First-principles data

Crystal  Space group  Functional  Remark  Theoretical least direct gap [eV]
NdTcB2O8  P1  r²SCAN+rVV10  4f levels left out  2.92